At the PET-OMat-S (machine-learned potential) level, CoFeNi₅Pt in P4/mmm, tetragonal (+1.2% [110] uniaxial strain) shows a strain-induced change in total energy of 1.222 meV atom⁻¹ and a σ (uniaxial, tension positive) of 2.751 GPa.

At the DFT-PBEsol level, In₂O₃ in P3₁21, trigonal (-0.5% equibiaxial strain in (11-20)) shows a strain-induced change in total energy of 0.589 meV atom⁻¹ and an avg. in-plane stress (+ = tension) of -1.278 GPa.